Calculated properties

* perovskite SrTiO3 with 2 La for Sr and 2 Sc for Ti in 8 formula units, one quasi-random cell, stress-free, space group Cc, pseudocubic axes a ≤ b ≤ c, single domain at 0 K and fixed strain: GGA-PBEsol (remark: the same calculation in r2SCAN+rVV10 missed its lab check; the cell is polar, so this may be a frozen ferroelectric's response; its symmetry isn't settled; omits the quantum motion that keeps real SrTiO3 non-polar) lowest principal static permittivity 64.9, middle principal static permittivity 66.4, highest principal static permittivity 76.8
* TiO2 in the rutile structure with Bi on 1 of the Ti sites and F on 1 of the O sites in 8 formula units, lowest arrangement found, stress-free, space group Cm, the ideal rutile cell's axes a ≤ b, single domain at 0 K and fixed strain: r2SCAN+rVV10 with PBEsol's Born charges and ε∞ (remark: this method missed its lab check; undoped rutile TiO2 comes out much too soft) lowest principal static permittivity 26.2, middle principal static permittivity 64.7, highest principal static permittivity 67.2
* rutile TiO2 with 2 Al for Ti and 1 O vacancy in 8 formula units, lowest arrangement found, (110) film at -1% biaxial strain, space group Cm, the ideal rutile cell's axes a ≤ b, single domain at 0 K and fixed strain: GGA-PBEsol (remark: the same calculation in r2SCAN+rVV10 missed its lab check; the cell is polar, so this may be a frozen ferroelectric's response; undoped rutile TiO2 comes out much too soft) lowest principal static permittivity 24.2, middle principal static permittivity 25.2, highest principal static permittivity 51.5
* Ca-doped rutile TiO2 with 1 Ca replacing Ti and 1 O vacancy per 12 formula units, lowest arrangement found, stress-free, space group P1, the ideal rutile cell's axes a ≤ b, single domain at 0 K and fixed strain: GGA-PBEsol (remark: the same calculation in r2SCAN+rVV10 missed its lab check; the rutile cell is partly reconstructed; the rutile cell can't hold a distortion that may lower it; a very soft mode makes the permittivity uncertain along one axis; functionals disagree on whether it's polar; the cell is polar, so this may be a frozen ferroelectric's response; undoped rutile TiO2 comes out much too soft) lowest principal static permittivity 97.5, middle principal static permittivity 134, highest principal static permittivity 248
* BaTiO3 (perovskite, 8 f.u.) with Nb-for-Ti substitution (×2) and Ba vacancy (×1), lowest arrangement found, stress-free, space group Cm, pseudocubic axes a ≤ b ≤ c, single domain at 0 K and fixed strain: GGA-PBEsol (remark: the same calculation in r2SCAN+rVV10 missed its lab check; the cell is polar, so this may be a frozen ferroelectric's response) lowest principal static permittivity 75.0, middle principal static permittivity 78.6, highest principal static permittivity 112
* Y-doped rutile TiO2 with 2 Y replacing Ti and 1 O vacancy per 12 formula units, lowest arrangement found, stress-free, space group Pm, the ideal rutile cell's axes a ≤ b, single domain at 0 K and fixed strain: GGA-PBEsol (remark: the same calculation in r2SCAN+rVV10 missed its lab check; the rutile cell can't hold a distortion that may lower it; a very soft mode makes the permittivity uncertain along one axis; functionals disagree on whether it's polar; the soft mode is very sensitive to the pseudopotentials; the cell is polar, so this may be a frozen ferroelectric's response; its symmetry isn't settled; undoped rutile TiO2 comes out much too soft) lowest principal static permittivity 21.6, middle principal static permittivity 47.5, lower bound on the highest principal static permittivity 100
* anatase TiO2 co-doped with 1 W on Ti and 2 N on O sites per 8 formula units, lowest arrangement found, stress-free, space group Cm, the ideal anatase cell's axes a ≤ b, single domain at 0 K and fixed strain: DFT-LDA (remark: the same calculation in r2SCAN+rVV10 missed its lab check) lowest principal static permittivity 26.4, middle principal static permittivity 48.0, highest principal static permittivity 55.1
* Ruddlesden-Popper Sr2TiO4 with 2 Ti replaced by Sn per 4 formula units, lowest arrangement found, stress-free, space group P21/c, the ideal Ruddlesden-Popper cell's axes a ≤ b, single domain at 0 K and fixed strain: DFT-LDA (remark: the same calculation in r2SCAN+rVV10 missed its lab check) lowest principal static permittivity 15.8, middle principal static permittivity 25.3, highest principal static permittivity 26.4
* TiO2 in the rutile structure with Ba on 1 of the Ti sites and F on 2 of the O sites in 16 formula units, lowest arrangement found, stress-free, space group P1, the ideal rutile cell's axes a ≤ b, single domain at 0 K and fixed strain: GGA-PBEsol (remark: the same calculation in r2SCAN+rVV10 missed its lab check; the rutile cell is partly reconstructed; the rutile cell can't hold a distortion that may lower it; the cell is polar, so this may be a frozen ferroelectric's response; undoped rutile TiO2 comes out much too soft) lowest principal static permittivity 56.8, middle principal static permittivity 83.4, highest principal static permittivity 196
* a (100) superlattice of rutile TiO2 and SnO2, 1 and 3 cation planes in turn, stress-free, space group P2, the ideal rutile cell's axes, single domain at 0 K and fixed strain: DFT-LDA (remark: the same calculation in r2SCAN+rVV10 missed its lab check; undoped rutile TiO2 comes out much too soft) lowest principal static permittivity 15.0, middle principal static permittivity 18.0, highest principal static permittivity 21.0
* rutile TiO2, (110) film strained 50% of the way to the lattice of RhO2, space group Ima2, the ideal rutile cell's axes a ≤ b, single domain at 0 K and fixed strain: r2SCAN+rVV10 with PBEsol's Born charges and ε∞ (remark: this method missed its lab check; functionals disagree on how polar it is; undoped rutile TiO2 comes out much too soft) lowest principal static permittivity 263, middle principal static permittivity 300, highest principal static permittivity 5890
* anatase polymorph of TiO2 with 1 La and 1 Ta incorporated substitutionally at Ti sites for every 8 formula units, lowest arrangement found, stress-free, space group P1, the ideal anatase cell's axes a ≤ b, single domain at 0 K and fixed strain: GGA-PBEsol (remark: the same calculation in r2SCAN+rVV10 missed its lab check; the cell is polar, so this may be a frozen ferroelectric's response) lowest principal static permittivity 25.3, middle principal static permittivity 47.8, highest principal static permittivity 52.8
* Ga-doped rutile TiO2 with 2 Ga replacing Ti and 1 O vacancy per 8 formula units, lowest arrangement found, (001) film at +2% biaxial strain, space group P1, the ideal rutile cell's axes a ≤ b, single domain at 0 K and fixed strain: DFT-LDA (remark: the same calculation in r2SCAN+rVV10 missed its lab check; the cell is polar, so this may be a frozen ferroelectric's response; undoped rutile TiO2 comes out much too soft) lowest principal static permittivity 51.6, middle principal static permittivity 94.4, highest principal static permittivity 389
* rutile TiO2–SnO2 with (100) superlattice ordering, 1 and 1 cation planes in turn, stress-free, space group Cmm2, the ideal rutile cell's axes, single domain at 0 K and fixed strain: DFT-LDA (remark: the same calculation in r2SCAN+rVV10 missed its lab check; the cell is polar, so this may be a frozen ferroelectric's response; undoped rutile TiO2 comes out much too soft) lowest principal static permittivity 19.0, middle principal static permittivity 25.2, highest principal static permittivity 86.0
* (Y, Ta) co-doped rutile TiO2 with 1 Y and 1 Ta on Ti sites in 8 formula units, lowest arrangement found, stress-free, space group Cm, the ideal rutile cell's axes a ≤ b, single domain at 0 K and fixed strain: DFT-LDA (remark: the same calculation in r2SCAN+rVV10 missed its lab check; the cell is polar, so this may be a frozen ferroelectric's response; undoped rutile TiO2 comes out much too soft) lowest principal static permittivity 86.0, middle principal static permittivity 107, highest principal static permittivity 145
* RP-phase Ca4Zr3O10, stress-free, space group P21/c, the ideal Ruddlesden-Popper cell's axes a ≤ b, single domain at 0 K and fixed strain: DFT-LDA (remark: the Ruddlesden-Popper cell can't hold tilts that may lower it) lowest principal static permittivity 22.2, middle principal static permittivity 25.9, highest principal static permittivity 26.9
* rutile TiO2 with 2 Ta for Ti and 2 N for O in 8 formula units, lowest arrangement found, stress-free, space group P1, the ideal rutile cell's axes a ≤ b, single domain at 0 K and fixed strain: r2SCAN+rVV10 with PBEsol's Born charges and ε∞ (remark: this method missed its lab check; the cell is polar, so this may be a frozen ferroelectric's response; undoped rutile TiO2 comes out much too soft) lowest principal static permittivity 117, middle principal static permittivity 147, highest principal static permittivity 181
* anatase polymorph of TiO2 with 1 Ca and 2 Ta incorporated substitutionally at Ti sites for every 16 formula units, lowest arrangement found, stress-free, space group P1, the ideal anatase cell's axes a ≤ b, single domain at 0 K and fixed strain: r2SCAN+rVV10 with PBEsol's Born charges and ε∞ (remark: this method missed its lab check; the cell is polar, so this may be a frozen ferroelectric's response) lowest principal static permittivity 27.5, middle principal static permittivity 57.7, highest principal static permittivity 62.6
* perovskite compound NdScO3, stress-free, space group Pnma, pseudocubic axes a ≤ b ≤ c, single domain at 0 K and fixed strain: DFT-LDA lowest principal static permittivity 21.9, middle principal static permittivity 23.6, highest principal static permittivity 25.6
* rutile TiO2–SiO2 with (101) superlattice ordering, 1 and 1 cation planes in turn, stress-free, space group P21, the ideal rutile cell's axes, single domain at 0 K and fixed strain: DFT-LDA (remark: the same calculation in r2SCAN+rVV10 missed its lab check; the cell is polar, so this may be a frozen ferroelectric's response; undoped rutile TiO2 comes out much too soft) lowest principal static permittivity 28.1, middle principal static permittivity 62.9, highest principal static permittivity 65.5
* Ba-alloyed SrTiO3 perovskite with 1 Ba on the Sr sublattice per 4 formula units, (110) film at -2% biaxial strain, space group Pmm2, pseudocubic axes a ≤ b, single domain at 0 K and fixed strain: GGA-PBEsol (remark: the same calculation in r2SCAN+rVV10 missed its lab check; functionals disagree over twofold along one direction; functionals disagree on how polar it is; for one orientation of the dopants; the cell is polar, so this may be a frozen ferroelectric's response; omits the quantum motion that keeps real SrTiO3 non-polar) lowest principal static permittivity 115, middle principal static permittivity 127, highest principal static permittivity 137
* perovskite compound PbTiO3, (001) film at +1% biaxial strain, space group Amm2, pseudocubic axes a ≤ b, single domain at 0 K and fixed strain: DFT-LDA (remark: the same calculation in r2SCAN+rVV10 missed its lab check; the cell is polar, so this may be a frozen ferroelectric's response) lowest principal static permittivity 36.0, middle principal static permittivity 265, highest principal static permittivity 467
* TiO2 (anatase, 8 f.u. cell, 2 Si in place of Ti), one quasi-random cell, stress-free, space group C2/m, the ideal anatase cell's axes a ≤ b, single domain at 0 K and fixed strain: GGA-PBEsol (remark: the same calculation in r2SCAN+rVV10 missed its lab check) lowest principal static permittivity 22.8, middle principal static permittivity 34.2, highest principal static permittivity 35.7
* Sc-doped rutile TiO2 with 2 Sc replacing Ti and 1 O vacancy per 8 formula units, lowest arrangement found, stress-free, space group Imm2, the ideal rutile cell's axes a ≤ b, single domain at 0 K and fixed strain: GGA-PBEsol (remark: the same calculation in r2SCAN+rVV10 missed its lab check; undoped rutile TiO2 comes out much too soft) lowest principal static permittivity 19.2, middle principal static permittivity 41.3, highest principal static permittivity 59.4
* (Ga, Ta) co-doped rutile TiO2 with 2 Ga and 2 Ta on Ti sites in 8 formula units, lowest arrangement found, stress-free, space group Cm, the ideal rutile cell's axes a ≤ b, single domain at 0 K and fixed strain: r2SCAN+rVV10 with PBEsol's Born charges and ε∞ (remark: this method missed its lab check; a very soft mode makes the permittivity uncertain along one axis; functionals disagree on whether it's polar; the cell is polar, so this may be a frozen ferroelectric's response; undoped rutile TiO2 comes out much too soft) lowest principal static permittivity 63.8, middle principal static permittivity 68.0, highest principal static permittivity 268
* rutile TiO2, (111) film strained 25% of the way to the lattice of MoO2, space group C2/c, the ideal rutile cell's axes a ≤ b, single domain at 0 K and fixed strain: r2SCAN+rVV10 with PBEsol's Born charges and ε∞ (remark: this method missed its lab check; undoped rutile TiO2 comes out much too soft) lowest principal static permittivity 163, middle principal static permittivity 174, highest principal static permittivity 337
* perovskite compound CaZrO3, (110) film at +2% biaxial strain, space group Pnma, pseudocubic axes a ≤ b, single domain at 0 K and fixed strain: GGA-PBEsol (remark: not checked against measurements) lowest principal static permittivity 31.0, middle principal static permittivity 32.4, highest principal static permittivity 98.0
* RP-phase Sr4Ti3O10, (001) film at -0.5% biaxial strain, space group Cmce, the ideal Ruddlesden-Popper cell's axes a ≤ b, single domain at 0 K and fixed strain: r2SCAN+rVV10 with PBEsol's Born charges and ε∞ (remark: this method missed its lab check) lowest principal static permittivity 40.0, middle principal static permittivity 157, highest principal static permittivity 161
* anatase-phase TiO2 with 2 Y substituted for Ti and 1 O atom removed in a cell of 16 formula units, lowest arrangement found, stress-free, space group Pm, the ideal anatase cell's axes a ≤ b, single domain at 0 K and fixed strain: DFT-LDA (remark: the same calculation in r2SCAN+rVV10 missed its lab check; the anatase cell is probably only metastable; a very soft mode makes the permittivity uncertain along one axis; functionals disagree on whether it's polar; the cell is polar, so this may be a frozen ferroelectric's response) lowest principal static permittivity 22.3, middle principal static permittivity 44.4, highest principal static permittivity 131
* rutile cell of 16 TiO2 formula units in which silicon replaces 1 of the titanium atoms, stress-free, space group Fmmm, the ideal rutile cell's axes a ≤ b, single domain at 0 K and fixed strain: DFT-LDA (remark: the same calculation in r2SCAN+rVV10 missed its lab check; functionals disagree on whether it's polar; undoped rutile TiO2 comes out much too soft) lowest principal static permittivity 121, middle principal static permittivity 136, highest principal static permittivity 279
* Sr2TiO4:La,Al (RP structure, 2 La_Sr and 2 Al_Ti per 4 f.u.), lowest arrangement found, stress-free, space group Pmma, the ideal Ruddlesden-Popper cell's axes a ≤ b, single domain at 0 K and fixed strain: r2SCAN+rVV10 with PBEsol's Born charges and ε∞ (remark: this method missed its lab check) lowest principal static permittivity 19.9, middle principal static permittivity 24.5, highest principal static permittivity 27.7
* rutile cell of 16 TiO2 formula units in which tin replaces 1 of the titanium atoms, stress-free, space group Fmmm, the ideal rutile cell's axes a ≤ b, single domain at 0 K and fixed strain: r2SCAN+rVV10 with PBEsol's Born charges and ε∞ (remark: this method missed its lab check; functionals disagree over twofold along one direction; functionals disagree on whether it's polar; undoped rutile TiO2 comes out much too soft) lowest principal static permittivity 455, middle principal static permittivity 520, highest principal static permittivity 700